a-Si:H (10% H, H₁₂Si₁₀₈ cell), one Kr atom, at one cell's bottleneck, in a ring of 8 Si atoms, centred 1.65 Å from the nearest atom of the undisturbed glass, closest contact Kr to H 2.54 Å | transition-state theory on r2SCAN+rVV10 (remark: not checked against measurements; a learned potential made the glass; bonds of the glass change; a lower path may be missing; uncertain by an order of magnitude or more; a real film may be far more permeable) | log10 of that cell's dilute-gas permeability in mol/(m s Pa) at 25 °C: -115.2 | log10 of that cell's dilute-gas permeability in mol/(m s Pa) at 200 °C: -77.9 | log10 of that cell's dilute-gas permeability in mol/(m s Pa) at 400 °C: -59.0
the gas-phase dissociative ionization e⁻ + Pt(MeCp)Me → Pt(MeCp)⁺ + CH3 + 2 e⁻ | CCSD(T)//ωB97X-D3(BJ) (remark: not checked against measurements; a ground state's spin is unsure) | thermochemical reaction threshold ΔE(0 K): 9.65 eV
HfC (space group Fm-3m), dissolved Ni, rich limits set by the pure elements or spontaneous vacancies, ignoring other compounds | DFT (r2SCAN) (remark: not checked against measurements) | activation energy for interstitial diffusion at equilibrium under Hf-rich conditions, referenced to the most stable site: 3.99 eV | activation energy for interstitial diffusion at equilibrium under C-rich conditions, referenced to the most stable site: 2.54 eV
α-tin monoxide, Hᵢ–Hᵢ center, charge 0, C4v symmetry, local vibrational mode: the 3rd highest of 3, mainly a rattling of the whole H2 molecule, 2-fold degenerate | RPBE at r2SCAN's lattice | harmonic vibrational wavenumber: 569 1/cm